Calculated properties

actinium mononitride (AcN) [P6_3mc], donors: 5, acceptors: 5, bias: 0.97 | Kwant, on bands from HSE06 with spin-orbit coupling (remark: for an indirect gap, without phonons) | tunnelling current at a reverse bias of 0.97 V: -2.76 log₁₀ of A/cm²